With PET-OMat-S (machine-learned potential), we obtain for tetragonal PtNiGeSi (space group P4mm) (under biaxial strain of +4.5% in the (010) plane) an energy relative to the unstrained cell of 23.20 meV/atom and a mean in-plane stress, positive in tension of 5.414 GPa. Calculations on tetragonal YCd<sub>4</sub>PO<sub>4</sub> (space group P4/mmm) (+2.4% biaxial strain in (001), no Poisson relaxation) with PBE (remark: doubtful) yield an energy relative to the unstrained cell of 13.03 meV/atom. Calculations on hexagonal TiMo<sub>3</sub>S<sub>8</sub> (space group P-6m2) (under biaxial strain of -1% in the (0001) plane) with r2SCAN+D3(BJ) yield an energy relative to the unstrained cell of 3.339 meV/atom and a mean in-plane stress, positive in tension of -2.817 GPa. Calculations on monoclinic Mg<sub>2</sub>Zn<sub>5</sub>O<sub>7</sub> (space group Cm) (under biaxial strain of -1.2% in the (001) plane) with rigid-ion Morse (force field) yield an energy relative to the unstrained cell of 2.283 meV/atom and a mean in-plane stress, positive in tension of -2.558 GPa. Calculations on orthorhombic manganese(II) telluride (MnTe) (space group Cmcm) (under biaxial strain of +4.5% in the (001) plane) with CHGNet 0.3.0 (machine-learned potential) (remark: doubtful) yield an energy relative to the unstrained cell of 24.15 meV/atom and a mean in-plane stress, positive in tension of 3.441 GPa. Calculations on cubic samarium monosulphide (SmS) (space group Fm-3m) (uniaxially strained by -1% along [110]) with PET-OMat-S (machine-learned potential) yield an energy relative to the unstrained cell of 0.192 meV/atom and a uniaxial stress, positive in tension of -0.270 GPa. With PW91, we obtain for CaZn2Cu3 (space group Cmmm) (+3% uniaxial strain along [100]) (remark: doubtful) an energy relative to the unstrained cell of 4.092 meV/atom. Calculations on rhombohedral sodium yttrium tetrafluoride (NaYF<sub>4</sub>) (space group R-3m) (uniaxially strained by +0.5% along [0001]) with PBE yield an energy relative to the unstrained cell of -0.030 meV/atom and a uniaxial stress, positive in tension of 0.275 GPa. Calculations on trigonal HgZnS<sub>2</sub> (space group P3m1) (uniaxially strained by -1.6% along [0001]) with Stillinger-Weber (force field) yield an energy relative to the unstrained cell of 1.665 meV/atom and a uniaxial stress, positive in tension of -1.508 GPa. With PET-OMat-S (machine-learned potential), we obtain for HgZn2Sn3P6 (space group P-4m2) (+3% biaxial strain in the (001) plane, other dimensions held) an energy relative to the unstrained cell of 17.28 meV/atom and a mean in-plane stress, positive in tension of 3.573 GPa. With PET-MAD-S 1.6 (machine-learned potential), we obtain for Zn4S3Se (space group P3m1) (+2% uniaxial strain along [0001]) an energy relative to the unstrained cell of 2.998 meV/atom and a uniaxial stress, positive in tension of 2.337 GPa. Calculations on a sheet of Nb4Te3SSe4 (+1.6% uniaxial strain along a shortest lattice vector) with MACE-MPA-0 (machine-learned potential) yield an energy relative to the unstrained cell of -0.627 meV/atom and a uniaxial stress, positive in tension of 0.202 N/m.